We ran r²SCAN on CsSb4F13 (I-4) and found that its mean Bader charge (Cs) is 0.96 e, its mean Bader charge (Sb) is 2.24 e and its mean Bader charge (F) is -0.76 e.

We ran r²SCAN on CsCl-type IrTm and found that its states at the Fermi level is 0.34 per eV per atom.

When Cs2KTlBi2 (Ibam) is calculated with r2SCAN+rVV10, the mean Bader charge (Cs) is 0.69 e, the mean Bader charge (K) is 0.71 e, the mean Bader charge (Tl) is 0.00 e and the mean Bader charge (Bi) is -1.04 e.

We ran r²SCAN on BaCuCrS3 (Cmcm) and found that its site moments (Cr) is 2.92 μB.